1. HBr-adsorbed bixbyite Y₂O₃(111) (3.1 HBr/nm², initially bare), in-plane supercell area: 1.94 nm2: r²SCAN+rVV10 (remark: a rebuilt layer, which a real surface needn't reach) mean Bader charge of added Br bonded to 3 Y -0.77 e, average Br–Y distance for added Br with 3 bonded Y neighbours 3.032 Å
2. hydroxylated m-ZrO₂(001) (7.5 bridging OH/nm²) after adsorption of 1.9 HCl/nm², in-plane supercell area: 1.07 nm2: r²SCAN+rVV10 mean Bader charge of added Cl bonded to 1 Zr -0.74 e, average Cl–Zr distance for added Cl with 1 bonded Zr neighbours 2.600 Å
3. GaAs (110) surface, bare before adsorption, with 5.9 × 10¹⁴ F atoms/cm² adsorbed, in-plane supercell area: 1.35 nm2: r²SCAN+rVV10 (remark: a rebuilt layer, which a real surface needn't reach) mean Bader charge of added F bonded to 2 Ga -0.78 e, average F–Ga distance for added F with 2 bonded Ga neighbours 1.956 Å
4. initially bare tetragonal SrTiO3(001), TiO2-ended, after adsorbing 5.0 HCl per nm², 1.21 nm² cell: r²SCAN+rVV10 (remark: a rebuilt layer, which a real surface needn't reach) mean Bader charge of added Cl bonded to 1 Ti -0.63 e, average Cl–Ti distance for added Cl with 1 bonded Ti neighbours 2.314 Å
5. rhodium (100) surface, bare before adsorption, with 0.9 × 10¹⁴ S atoms/cm² adsorbed, in-plane supercell area: 1.15 nm2: r²SCAN+rVV10 (remark: its electronic state is in doubt) mean Bader charge of added S bonded to 4 Rh -0.37 e, average S–Rh distance for added S with 4 bonded Rh neighbours 2.322 Å
6. AlN(0001), with OH on three in four of the top Al atoms and H2O on the rest, after adsorbing 2.0 HCl per nm², 1.00 nm² cell: r²SCAN+rVV10 (remark: a rebuilt layer, which a real surface needn't reach; the polar slab has an unscreened field; the starting surface has a lower form) mean Bader charge of added Cl bonded to 1 Al -0.84 e, average Cl–Al distance for added Cl with 1 bonded Al neighbours 2.120 Å